Simulation summary

With HSE06, we obtain for BaB₂GeO₆ (No. 148) (+0.75% [0001] uniaxial strain) a calculated band gap of 6.17 eV. Calculations on SrMg₂In₃Pd₂ (No. 8) with r²SCAN yield a volume per atom of 22.9 A^3/atom. Calculations on corundum-type V2O3 (R-3c) with r²SCAN yield a lowest ω_opt(Γ) (< 0 if imaginary) of 163.5 1/cm. Calculations on HfTaN (No. 31) with HSE12s+SOC yield a volume per atom of 14.1 A^3/atom.